Calculated properties

formula, symmetry, system, theory, "closest chromium–oxygen distance, charge state -1 [angstrom]", "closest chromium–oxygen distance, charge state -2 [angstrom]"
HZO (HfZrO4), "P21, monoclinic", "chromium interstitial, ordered alloy", DD-RSH-CAM, 1.95, 1.99